Computed values

## ZrTa2B6 [P6/mmm], temperature: 1600
PET-MAD corrected by r2SCAN results
thermal expansion anisotropy (α_max − α_min along the cell axes) from 300 K to 1600 K in MD with a DFT-corrected potential: 2.6 10⁻⁶/K